Computed values

At the rVV10 level, xenon in Im-3m shows a strong-absorption onset (α = 10 μm⁻¹) of 6.559 eV, a reflectivity R(λ = 589 nm) of 6.658 %, a real refractive index (589 nm) of 1.696, an extinction coefficient κ (λ = 589 nm) of 0.000, a real refractive index (193 nm) of 2.172 and an extinction coefficient κ (λ = 193 nm) of 0.138. Experimentally, Xe (solid, Fm-3m) has a refractive index of 1.49 (at 488 nm, 60 K).
According to r²SCAN, Sn2MgO3 in Pmn21 (+1% biaxial strain in the (001) plane) has a strong-absorption onset (α = 10 μm⁻¹) of 2.161 eV, a reflectivity R(λ = 589 nm) of 24.54 %, a real refractive index (589 nm) of 2.897, an extinction coefficient κ (λ = 589 nm) of 0.411, a real refractive index (193 nm) of 1.724 and an extinction coefficient κ (λ = 193 nm) of 1.046.
At the HSE level, PbCu2SiTe4 in I222 (fixed BaCu2SiTe4 cell) shows a strong-absorption onset (α = 10 μm⁻¹) of 2.018 eV, a reflectivity R(λ = 589 nm) of 39.74 %, a real refractive index (589 nm) of 4.305, an extinction coefficient κ (λ = 589 nm) of 0.656, a real refractive index (193 nm) of 1.403 and an extinction coefficient κ (λ = 193 nm) of 1.995.
At the rMS-RPBEl level, CuAu-ordered copper indium sulfide in P-4m2 (uniaxially strained by -1% along [110]) shows a strong-absorption onset (α = 10 μm⁻¹) of 1.707 eV, a reflectivity R(λ = 589 nm) of 25.13 %, a real refractive index (589 nm) of 2.764, an extinction coefficient κ (λ = 589 nm) of 0.773, a real refractive index (193 nm) of 1.898 and an extinction coefficient κ (λ = 193 nm) of 1.689. When unstrained CuInS2 (chalcopyrite, I-42d) is measured, the refractive index is 2.6.
At the rMS-RPBEl level, ZnGa2S2TeSe in P1 shows a strong-absorption onset (α = 10 μm⁻¹) of 2.677 eV, a reflectivity R(λ = 589 nm) of 26.14 %, a real refractive index (589 nm) of 3.087, an extinction coefficient κ (λ = 589 nm) of 0.116, a real refractive index (193 nm) of 2.066 and an extinction coefficient κ (λ = 193 nm) of 2.161.
According to DD-r2SCANH, LaAlTiO5 in C2/c (fixed LaAlSiO5 cell) has a strong-absorption onset (α = 10 μm⁻¹) of 7.016 eV, a reflectivity R(λ = 589 nm) of 10.33 %, a real refractive index (589 nm) of 1.948, an extinction coefficient κ (λ = 589 nm) of 0.000, a real refractive index (193 nm) of 2.405 and an extinction coefficient κ (λ = 193 nm) of 0.041.
At the HSE06+D3 level, Bi3SbSe2Te4 in Pm shows a strong-absorption onset (α = 10 μm⁻¹) of 1.569 eV, a reflectivity R(λ = 589 nm) of 54.21 %, a real refractive index (589 nm) of 5.913, a real refractive index (193 nm) of 0.863 and an extinction coefficient κ (λ = 193 nm) of 1.411.
According to HLE16, SnPtS3Se in Pm has a strong-absorption onset (α = 10 μm⁻¹) of 1.624 eV, a reflectivity R(λ = 589 nm) of 41.50 %, a real refractive index (589 nm) of 4.266, an extinction coefficient κ (λ = 589 nm) of 1.199, a real refractive index (193 nm) of 2.175 and an extinction coefficient κ (λ = 193 nm) of 1.479.
According to mTASK, MgZnBiSbN4 in Pc (+2% biaxial strain in the (001) plane) has a strong-absorption onset (α = 10 μm⁻¹) of 2.468 eV, a reflectivity R(λ = 589 nm) of 24.90 %, a real refractive index (589 nm) of 2.992, an extinction coefficient κ (λ = 589 nm) of 0.001, a real refractive index (193 nm) of 2.204 and an extinction coefficient κ (λ = 193 nm) of 1.243.
At the r2SCANh level, W3Se3S2Te in Cm ([100]–[010] shear strain: +2.25%) shows a strong-absorption onset (α = 10 μm⁻¹) of 2.384 eV, a reflectivity R(λ = 589 nm) of 35.75 %, a real refractive index (589 nm) of 3.974, an extinction coefficient κ (λ = 589 nm) of 0.018, a real refractive index (193 nm) of 2.319 and an extinction coefficient κ (λ = 193 nm) of 2.473.
At the GGA-PBEsol level, In2GeF6 in C2/m (fixed In2TiF6 cell) shows a strong-absorption onset (α = 10 μm⁻¹) of 2.866 eV, a reflectivity R(λ = 589 nm) of 13.54 %, a real refractive index (589 nm) of 2.164, an extinction coefficient κ (λ = 589 nm) of 0.000, a real refractive index (193 nm) of 1.495 and an extinction coefficient κ (λ = 193 nm) of 0.756.
At the r²SCAN level, antimony trioxide in R-3c shows a strong-absorption onset (α = 10 μm⁻¹) of 3.260 eV, a reflectivity R(λ = 589 nm) of 19.70 %, a real refractive index (589 nm) of 2.596, an extinction coefficient κ (λ = 589 nm) of 0.000, a real refractive index (193 nm) of 2.434 and an extinction coefficient κ (λ = 193 nm) of 1.558. Experimentally, Sb2O3 (senarmontite, Fd-3m) has a refractive index of 2.1 (at 589 nm).